Crystal  Symmetry  Functional  Bulk modulus [GPa]
In2GeTe6  C2/c  r2SCAN meta-GGA  12
Mg2CdHgSe4  Cm  DFT (PBEsol)  49
Ni5Pd4  I4/mmm  PET-OMat-S (machine-learned potential)  179
GaYGe  P3m1  DFT (PBEsol)  77
CoPt4Ni2Cu  P4mm  PET-OMat-S (machine-learned potential)  196
Cs4ZnCd3As4  I-42m  DFT (PBEsol)  21
HgGeSb2  I-42d  DFT (PBEsol)  48
Sc6Bi3TeS2  C2/m  r2SCAN meta-GGA  74
Sc7Ga5Ge6O30  P1  r2SCAN meta-GGA  161
ZrHf2N  Pnna  DFT (PBEsol)  146
Al4CoTi  Amm2  MACE-MPA-0 (machine-learned potential)  120
ordered Hf0.25Zr0.75O2  I-42m  DFT (PBEsol)  194